## GaAs (gallium arsenide), gallium vacancy paired with a zinc dopant on a gallium site, M$_{tot}$ = 1 μ_B at q = -1, M$_{tot}$ = 0 μ_B at q = -2
DD-r2SCAN results
remark: the same atoms are lower as another defect; the spin is unsure; the pair isn't bound at some charges; such values missed their lab check
vertical PL energy, conduction band electron captured by the defect at q = -1: 0.59 eV
optical ionization energy (vertical) for hole detrapping from charge -1: 0.76 eV

## a-InGaZnO (In:Ga:Zn = 3:2:1), In atom (bonded to 5 O; 3.42 Å from the defect) at an O vacancy (charge +2; the missing O was bonded to 1 In and 2 Ga; nearest metals Ga at 1.7 Å, In at 2.4 Å, Ga at 2.9 Å, Ga at 3.0 Å and In at 3.4 Å)
LAK on r2SCAN geometries results
remark: such values missed their lab check, which had only other elements; a learned potential made the glass; includes a lasting rearrangement of the glass
¹¹⁵In quadrupole coupling C_Q (eQV_zz/h): -74 MHz

## H abstraction from HCOOH* forming HCOO* and H* on Rh(111) functionalized with 1.9 acac per nm², 1.57 nm² cell, acac: acetylacetonate
harmonic transition-state theory on optB88-vdW//rev-vdW-DF2 results
remark: the same calculation in rev-vdW-DF2 missed its lab check on clean surfaces' barriers
log10 of the forward rate coefficient in s⁻¹ at 200 °C: 11.7
log10 of the forward rate coefficient in s⁻¹ at 300 °C: 11.9
log10 of the forward rate coefficient in s⁻¹ at 400 °C: 12.1
log10 of the reverse rate coefficient in s⁻¹ per surface site at 300 °C, for unit coverages of the reacting species: 7.3

## HfO$_2$ (amorphous) contacted on both sides by Ti$_3$AlC(001), Al atom (bonded to 1 Cl at 2.24 Å and 8 Ti at 2.66 to 3.20 Å; bonded to the added Cl; 0.3 Å into the electrode from the electrode's outer plane) at Cl on O's site (1.9 Å into the amorphous HfO2 from the electrode's outer plane) in a stack
LAK ΔSCF on r2SCAN geometries results
remark: atoms' shifts narrowly missed their lab check; one small model of the interface; the stack's own moments are left out; the frozen core made Al's shifts 12% off in test molecules
ΔBE (Al 2p, same atom, with defect minus without): -0.27 eV

## a C dangling bond (backed by three Si) near the interface of SiO2 on the polar faces of 4H-SiC (model 4), 0.9 Å into the 4H-SiC from interface 2, the C face, (000-1), of 4H-SiC against SiO2
DFT-r2SCAN results
remark: one site in one model; the same calculation in HSE06 failed its lab check
ε(0/-1) − E$_{VBM}$, 4H-SiC: 1.31 eV

## (110) slab in vacuum with 4 cation layers cleaved from bulk α-PbO$_2$-type TiO$_2$ (space group Pbcn), indexed with a = 4.5 Å, b = 5.5 Å, c = 4.9 Å, coverage of 3 H$_2$O per 35 Å² on each surface
r2SCAN on r2SCAN+rVV10 geometries results
remark: not checked against measurements; these methods wrongly put other TiO2 phases below rutile
energy relative to bulk rutile (P42/mnm) and isolated H$_2$O at 0 K: -120.8 meV per cation
energy of the bulk counterpart above bulk rutile (P42/mnm): -19.5 meV per cation

## BN (space group F-43m), Mg on B's site next to Si on B's site, charge +1, spin 1/2, about Cs symmetry, nucleus: N with 4 B at 1.56 to 1.57 Å, 2.31 Å from the atom with the most spin, mean of 2 alike
r2SCAN on HSE06 geometries results
e²Qq/h (¹⁴N): 0.46 MHz
spin-up minus spin-down electron count in the atom's Voronoi cell: 0.066 electrons

## bixbyite yttrium oxide, carbon diffusing interstitially, path: the lowest for long-range travel along one line, charge -2
DD-r2SCAN results
remark: not checked against measurements
E$_m$: 1.59 eV

## solid Pb(C9H16NS2)2 (C9H16NS2 has SMILES CCN(C(=S)[S-])C1CCCCC1), molecular crystal, space group P$\bar{1}$, Z = 2 in the primitive cell
PBE0-D4//rev-vdW-DF2 results
remark: the same calculation in rev-vdW-DF2 missed its lab check on differences between like compounds; melting and decomposition are ignored; this method overstates metal-organics' vapor pressures, on average over tenfold
log10 of the vapor pressure in Pa at 25 °C: -12.0
log10 of the vapor pressure in Pa at 275 °C: 2.2
log10 of the vapor pressure in Pa at 325 °C: 3.6
log10 of the vapor pressure in Pa at 375 °C: 4.8
T$_{subl}$ at p$_{sat}$ = 1 Torr: 545 K

## Fd-3m Ge_(1−x)Cd_x with x = 1.56% (6.8×10²⁰ substitutional Cd atoms per cm³), periodic dopants in the neutral charge state, undoped r2SCAN lattice vectors, spin-orbit effects omitted, bottom of the conduction band taken at L
LAK on r2SCAN geometries results
remark: not checked against measurements
theoretical host bandgap before doping: 0.754 eV

## clean (111) surface of copper, Al atom (bonded to O and 2 C, and to 2 Cu of the surface) of intact adsorbed AlMe2(OiPr), areal coverage of 0.67 per square nanometer
PBEsol ΔSCF on r2SCAN+rVV10 geometries results
remark: its lab check passed, but had no case like this; its calibration, in a metal, may not carry over
E$_B$(Al 2p3/2) (E$_F$ = 0, calibrated to one experimental line): 72.28 eV

## CH3 adsorbed on Al-terminated RuAl(100) precovered with 11.2 CO per nm², 1.07 nm² cell
optB88-vdW//rev-vdW-DF2 results
remark: the same calculation in rev-vdW-DF2 missed its lab check on clean surfaces; the layer rearranges into a higher form than its reference, and a lower one may exist
E$_{ads}$ (negative if bound): -0.98 eV
adsorption energy difference from the bare surface (positive if weaker): 1.41 eV

## the reaction SiH3Cl* → SiH2Cl* + H* on Ni/Si-terminated NiSi(111) precovered with 1.9 Me-amd per nm², 1.54 nm² cell, Me-amd: N,N'-dimethylacetamidinate
r2SCAN+rVV10//rev-vdW-DF2 results
remark: the same calculation in rev-vdW-DF2 missed its lab check on clean surfaces' barriers; an adsorbed state may be short-lived; the layer rearranges into a higher form than its reference, and a lower one may exist; the search may have missed a lower arrangement of the layer; the barrier may be too low, as DFT didn't follow the whole path; getting through the layer probably has a higher barrier
energy barrier for the surface reaction from the adsorbed initial state: 0.06 eV

## α-alumina, oxygen self-interstitial paired with an yttrium dopant on an aluminum site, charge -1, spin 1/2, about C1 symmetry, nucleus: O with 3 Al at 1.79 to 1.90 Å and 1 Y at 2.11 Å, 3.86 Å from the atom with the most spin
r2SCAN on HSE06 geometries results
remark: this charge is never the stable one
electric quadrupole interaction constant eQV_zz/h of O-17: 3.24 MHz
spin-up minus spin-down electron count in the atom's Voronoi cell: 0.034 electrons

## stibnite antimony trisulfide (space group Pnma), sodium dopant on an antimony site, Wyckoff position 4c, coordinated by 6 S at an average distance of 2.84 Å
DD-RSH-CAM results
max. stable charge state q: 2 e

## A-type lanthanum oxide, oxygen self-interstitial paired with a zirconium dopant on a lanthanum site, defect charge +1, at the O position coordinated by 6 lanthanum atoms at 2.73 Å
DFT-r2SCAN results
Bader charge of one O atom 1.1 Å from the defect center: -0.76 e
Bader charge of one O atom 2.0 Å from the defect center: -1.32 e
Bader charge of one O atom 2.2 Å from the defect center: -1.37 e
Bader charge of one O atom 2.3 Å from the defect center: -1.42 e
Bader charge of one O atom 2.4 Å from the defect center: -0.76 e
Bader charge of one O atom 2.9 Å from the defect center: -1.35 e

## c(4×4)β reconstruction of clean AlAs(001), reaction Ga(C2H5)3(g) → Ga(C2H5)2* + C2H5* (dissociative adsorption) at the two atoms of one dimer (bare As and bare As), dimer at the centre of its block, simulation cell of 1.28 nm²
r2SCAN+rVV10 results
remark: not checked against measurements; other bonds change too
reaction energy relative to the separated reactants: -0.18 eV

## Co(CH$_2$CHCH$_2$)(CO)$_2$ on the mixed cobalt/silicon-terminated CoSi$_2$ (110) surface
rev-vdW-DF2 results
minimum bond length from adsorbed-species cobalt to surface silicon: 2.24 Å
d$_{min}$(Co_ads-Co_surf): 2.50 Å
minimum bond length from adsorbed-species carbon to surface silicon: 1.95 Å
minimum bond length from adsorbed-species carbon to surface cobalt: 2.00 Å
longest Co–C bond in the adsorbed species: 2.23 Å
maximum C–C bond distance in the adsorbate: 1.51 Å

## amorphous Ga$_2$O$_3$, Ga atom (bonded to 5 O; to 4 O without the defect; 3.76 Å from the defect) at an O vacancy (charge 0; the missing O was bonded to 3 Ga; nearest metals Ga at 1.4 Å, Ga at 1.7 Å, Ga at 2.3 Å, Ga at 3.0 Å and Ga at 3.6 Å)
HSE06 on r2SCAN geometries results
remark: such values missed their lab check; a learned potential made the glass
⁷¹Ga quadrupolar coupling constant C_Q: -18.3 MHz

## ZrN (zirconium nitride) (space group Fm$\bar{3}$m), one O atom captured by the Zr monovacancy, O coordinated by 3 Zr and 4 N
RPBE on rescaled r2SCAN geometries results
remark: not checked against measurements; a site further from the vacancy may bind it more
vacancy trapping energy of interstitial oxygen neglecting zero-point energy (positive when trapping is favorable): 0.13 eV
vacancy trap binding energy for the oxygen interstitial (attraction positive, r2SCAN ZPVE included): 0.15 eV

## TiSi$_2$ (titanium disilicide) (space group Fddd), C54-type, b < a < c, compressive loading in the [100] direction, all other stress components zero
DFT-r2SCAN results
d(Si–Si) of the most stretched bond at a compressive strain of 0%: 2.519 Å
d(Si–Si) of the most stretched bond at a compressive strain of 0.8%: 2.518 Å
d(Si–Si) of the most stretched bond at a compressive strain of 2%: 2.518 Å
d(Si–Si) of the most stretched bond at a compressive strain of 4%: 2.519 Å
d(Si–Si) of the most stretched bond at a compressive strain of 6%: 2.519 Å
d(Si–Si) of the most stretched bond at a compressive strain of 8%: 2.519 Å

## Ge dangling bond (backed by three Si) with added Cl near the interface of SiO2 on relaxed Si0.75Ge0.25(001), at a depth of 0.6 Å in the Si$_{0.75}$Ge$_{0.25}$ from interface 2
DFT-HSE06 results
remark: one site in one model
net spin polarization N↑ − N↓ in charge state +2: 0.00 μ_B
shortest bond length of the Cl atom, to Ge, charge state +2: 2.178 Å
intrinsic atomic orbital (IAO) partial charge of Cl in charge state +2: -0.29 e

## RhSi (rhodium silicide) (space group Pnma), one C atom captured by the Si monovacancy, C coordination: 5 Rh, incl. E$_f$(V_Si) vs. elemental Si, C source: CH$_4$, H$_2$ released
DFT-r2SCAN results
remark: not checked against measurements
solution energy without ZPE correction: 5.56 eV
ZPE-corrected solution energy: 4.96 eV

## GaN (gallium nitride) (space group P6$_3$mc), Ga-site Be at an a-type TED, Burgers vector 1/3⟨11-20⟩, line along [0001], glide plane (1-100), core structure: 8 ring, one defect per 10.4 Å of line
DFT-r2SCAN results
d$_{NN}$(Be) at the dislocation core, q = -1: 1.59 Å
q_Löwdin(Be) at the dislocation core, defect charge q = -1: 1.58 e
core-centre distance of the minimum-energy site, charge -1: 1.0 Å
excess Voronoi volume, in the undecorated dislocation core, of the lowest-energy site for defect charge -1: 6.8 %